First-principles data

GW (G0W0@PBE) run on NbInO₄ (P-4m2, #115), at 2 GPa finished: calculated minimum direct band gap = 3.414 eV